N$_{5}$Nb$_{3}$Zr$_{2}$ (R$\bar{3}$m) by WC -> density of states within about 0.2 eV of the Fermi level 0.415 states/eV per atom
Pd (Fm-3m) by DFT (LDA) -> density of states within about 0.2 eV of the Fermi level 2.061 states/eV per atom, mean Fermi velocity 3.061 10⁵ m/s
ordered Hf$_{0.5}$Ti$_{0.5}$N (P4/mmm), +1.6% axial strain along [110] at fixed cross-section by DFT-r2SCAN -> density of states within about 0.2 eV of the Fermi level 0.405 states/eV per atom, mean Fermi velocity 7.499 10⁵ m/s, energy relative to the unstrained cell 4.772 meV/atom, uniaxial stress, positive in tension 9.109 GPa
Fe2CoPd (P4/mmm), -3.6% biaxial strain in the (001) plane by SCAN -> density of states within about 0.2 eV of the Fermi level 0.550 states/eV per atom, mean Fermi velocity 4.319 10⁵ m/s, spin polarisation near the Fermi level -49.76 %, largest spin moment on one atom 3.057 μB
Co$_{6}$MnPt (P4/mmm) by DFT-PBEsol -> density of states within about 0.2 eV of the Fermi level 1.594 states/eV per atom, spin polarisation near the Fermi level -16.87 %, largest spin moment on one atom 1.518 μB
AgAuSn (I4/mmm), uniaxially strained by -3% along [110] by DFT-PBEsol -> density of states within about 0.2 eV of the Fermi level 0.345 states/eV per atom, uniaxial stress, positive in tension -3.069 GPa
GaNaSSe, 2D sheet by LDA (VWN) -> density of states within about 0.2 eV of the Fermi level 1.302 states/eV per atom
β-NiZn (Pm$\bar{3}$m) by DFT-PBEsol -> density of states within about 0.2 eV of the Fermi level 0.571 states/eV per atom, mean Fermi velocity 4.519 10⁵ m/s, elastic constant C11 166.1 GPa, elastic constant C12 179.9 GPa, elastic constant C44 124.8 GPa